DFT results

Formula  Symmetry  Functional  Remark  Undoped electrical conductivity over relaxation time at 600 K [×10¹⁸ per Ω m s]  Undoped electrical conductivity over relaxation time at 900 K [×10¹⁸ per Ω m s]
monoclinic As1 Se2  C2/m, No. 12  r²SCAN+SOC  The undoped crystal's own electrons and holes change the coefficient by 10 μV/K or more up to 10¹⁹ per cm³ at 900 K, and the second set's often at heavier doping and lower temperature too. Those values hang on the gap, and on giving electrons and holes the same relaxation time. r2SCAN usually makes a gap too narrow. HSE06 gives these bands a gap of 1.08 eV  0.0083  0.16